Computed values

- IrAl (Pm-3m, cubic), neutral Ir vacancy (VIr), μ_Ir taken from the elemental phase: RPBE on rescaled r²SCAN geometries (remark: not checked against measurements; the real crystal is probably full of vacancies, unlike this ideal one) E_f 0.6 eV
- Ni2Si (Pnma), neutral Ni vacancy, the lowest of the inequivalent Ni sites, removed Ni referred to the pure element: RPBE on rescaled r²SCAN geometries (remark: not checked against measurements) E_f 1.2 eV